Calculations on Ca on Al's site next to a vacancy of O in α-Al2O3 in R-3c (charge 0, spin 1/2, about C1 symmetry, nucleus: O with 4 Al at 1.85 to 1.98 Å, 1.96 Å from the atom with the most spin) with PBEsol on HSE06 geometries yield an isotropic ¹⁷O hyperfine coupling a of -45.6 MHz, an axial ¹⁷O hyperfine coupling b (A∥ = a + 2b) of -6.73 MHz, a quadrupole coupling eQVzz/h of ¹⁷O of 2.48 MHz and a net spin on the atom (in its Voronoi cell) of 0.048 electrons. With PBEsol on HSE06 geometries, we obtain for fluorine replacing oxygen paired with titanium replacing zirconium in baddeleyite (ZrO₂) (charge -1, spin 1, on the O site with 3 Zr at a mean 2.09 Å, about C1 symmetry, nucleus: O with 3 Zr at 2.11 to 2.22 Å and 1 Ti at 2.18 Å, 2.18 Å from the atom with the most spin) an isotropic ¹⁷O hyperfine coupling a of 1.99 MHz, an axial ¹⁷O hyperfine coupling b (A∥ = a + 2b) of -1.82 MHz, a quadrupole coupling eQVzz/h of ¹⁷O of 0.63 MHz and a net spin on the atom (in its Voronoi cell) of 0.046 electrons.